Calculated properties

| Formula | Space group | Functional | Shear modulus μ [GPa] | Modulus of elasticity in tension [GPa] | Poisson's ratio σ | ρ [g/cm3] | B [GPa] | Universal anisotropy |
|---|---|---|---|---|---|---|---|---|
| RhPBr$_{2}$ | P3m1, #156 | r2SCAN+rVV10 | 19.2 | 49.9 | 0.30 | 5.57 | 37.8 | 4.9 |
| LaTa2Ru3 | P4/mmm | r2SCAN | 74.9 | 196 | 0.31 | 12.4 | 174 | 0.89 |
| neodymium gallium borate | R32, #155 | r2SCAN | 64.8 | 175 | 0.35 | 4.99 | 183 | 0.82 |
| NH$_{4}$Zn(HPO$_{4}$)(H$_{2}$PO$_{4}$) | P2$_{1}$/c, #14 | r2SCAN+rVV10 | 15.7 | 40.4 | 0.28 | 2.51 | 28.3 | 1.7 |
| MnNi$_{5}$ | P-62m, #189 | r2SCAN | 80.5 | 212 | 0.32 | 8.78 | 194 | 0.28 |
| Gd(SO$_{4}$)(OH) | P2$_{1}$/c, #14 | r2SCAN | 36.3 | 96.4 | 0.33 | 5.11 | 89.7 | 2.7 |
| CrRu3Al2 | Cmmm | r2SCAN | 128 | 323 | 0.26 | 8.64 | 229 | 0.05 |
| Ca$_{2}$La$_{2}$N$_{3}$ | C2/m, #12 | r2SCAN | 45.1 | 113 | 0.25 | 4.71 | 73.7 | 0.23 |